[GGA-PBEsol] KRhSe2 [R3m] (remark: doubtful): ε(0) = 14.2
[PET-OMAD-S (machine-learned potential)] B7N4P3 [I-4m2]: C44 = 248.5 GPa, polycrystalline Poisson's ratio ν (Hill average) = 0.170, Vickers hardness predicted by an empirical model = 31.87 GPa, polycrystalline longitudinal sound velocity = 12.67 km/s, isotropic aggregate VS = 7.990 km/s, θD from elastic constants = 1306 K
[evGW0@r²SCAN] InSb2O4Br [P4/mmm]: energy at which optical absorption first reaches 10 per micrometre = 3.747 eV, optical reflectivity at a wavelength of 589 nm = 17.79 %, n at 589 nm = 2.459, Im(ñ) at 589 nm = 0.000, n at 193 nm = 2.805, Im(ñ) at 193 nm = 2.249
[GGA-PBEsol] BaSrLaTaO6 [Cm]: mean clamped-ion dielectric constant = 4.623, zero-frequency electronic refractive index (directional average) = 2.150
[GGA-PBEsol] Ti3GeN2 [P6_3/mmc]: cell volume per atom = 11.4 Å3/atom
[GGA-PBEsol] RhPdZnAl [P4mm]: formation energy = -0.79 eV per atom
[rev-vdW-DF2] Ga2PN [P4/mmm], +2.4% biaxial strain in the (001) plane: calculated E_gap = 0.00 eV
[GW (G0W0@HSE06)] SrAs2S4 [P1]: calculated E_gap = 2.77 eV